Simulation summary

[PBE+D3] cadmium dibromide (CdBr₂), 2D sheet, bilayer, 0° twist, Br atop Cd: ionization potential (IP) = 7.18 eV